Calculated properties

Ga₂Zr₅Se₂ (Cmce) was studied in DFT-r2SCAN, where its reflectance (450 nm) equals 45 %, its reflectance (550 nm) equals 47 %, its reflectance (633 nm) equals 48 % and its reflectance (650 nm) equals 48 %.
Within DFT-r2SCAN, Ga₄Sr₃Si₂ (C2/m) is found to have a reflectance (450 nm) of 42 %, a reflectance (550 nm) of 45 %, a reflectance (633 nm) of 41 % and a reflectance (650 nm) of 40 %.
Al₃AgCa₄ (Pmm2) was studied in DFT-r2SCAN, where its reflectance (450 nm) equals 62 %, its reflectance (550 nm) equals 61 %, its reflectance (633 nm) equals 63 % and its reflectance (650 nm) equals 64 %.
Within DFT-r2SCAN, AgRu₂Ti₃ (P4/mmm) is found to have a reflectance (450 nm) of 53 %, a reflectance (550 nm) of 52 %, a reflectance (633 nm) of 55 % and a reflectance (650 nm) of 55 %.
Within DFT-r2SCAN, WIrP (Pnma) is found to have a reflectance (450 nm) of 54 %, a reflectance (550 nm) of 54 %, a reflectance (633 nm) of 55 % and a reflectance (650 nm) of 55 %.
Within DFT-r2SCAN, Au₄La₃Ca₃ (Amm2) is found to have a reflectance (450 nm) of 55 %, a reflectance (550 nm) of 65 %, a reflectance (633 nm) of 65 % and a reflectance (650 nm) of 65 %.
PtCoMnTi (F-43m) was studied in DFT-r2SCAN, where its reflectance (450 nm) equals 56 %, its reflectance (550 nm) equals 57 %, its reflectance (633 nm) equals 56 % and its reflectance (650 nm) equals 55 %.
Within DFT-r2SCAN, In₂Rh₄Mg₂B (I4/mmm) is found to have a reflectance (450 nm) of 43 %, a reflectance (550 nm) of 48 %, a reflectance (633 nm) of 51 % and a reflectance (650 nm) of 53 %.